{"compound": "Si–H bond of Si(GeH3)3–H, a SiGe cluster model, cleaved by OH⁻ with N(CH3)4⁺ in water", "system": "3 extra explicit H2O, [preassociated etchant] = 1 M, associative mechanism", "method": "LC-ωPBE-D3(BJ)/SMD//B3LYP-D4", "remark": "this method missed its lab check; the change with temperature is unreliable", "base-10 logarithm of the per-bond Eyring rate in s⁻¹ at 80 °C and a pre-associated etchant concentration of 1 mol L⁻¹": -0.6}
{"compound": "clean α-quartz SiO2(0001) with its dangling bonds closed by Si-O-Si linkages", "system": "reaction NH3 → NH2* + H* (dissociative adsorption), 1.44 nm² supercell", "method": "HSE06-D3(BJ)//r2SCAN+rVV10 with a CCSD(T) cluster correction", "remark": "not checked against measurements; another bond may react more easily; may be largely strain", "E(product) − E(separated reactants) [eV]": 1.85}
{"compound": "niobium carbide", "space_group": "Fm-3m", "system": "under [111] uniaxial tensile stress", "method": "r²SCAN", "remark": "past the first instability in r2SCAN", "transverse strain ε_⊥ orthogonal to [1-10] and the load under an applied tensile strain of 27.5% [%]": -5.2, "transverse strain ε_⊥ orthogonal to [1-10] and the load under an applied tensile strain of 30% [%]": -5.8, "transverse strain ε_⊥ orthogonal to [1-10] and the load under an applied tensile strain of 32.5% [%]": -6.4, "transverse strain ε_⊥ orthogonal to [1-10] and the load under an applied tensile strain of 35% [%]": -7.0, "transverse strain ε_⊥ orthogonal to [1-10] and the load under an applied tensile strain of 37.5% [%]": -7.7, "transverse strain ε_⊥ orthogonal to [1-10] and the load under an applied tensile strain of 40% [%]": -8.6}
{"compound": "ScSi(010) slab with one Ta atom substituted at the Si site 0.4 Å below its Sc-terminated surface", "system": "cell axes ordered c < a < b", "method": "r2SCAN+rVV10 on rescaled rev-vdW-DF2 geometries", "remark": "the same calculation in rev-vdW-DF2 missed its lab check on pure metals; reference state: run without spin, though it may be magnetic", "E_seg (vs. equivalent site 5.4 Å deep, negative when this site is preferred) [eV]": -0.25}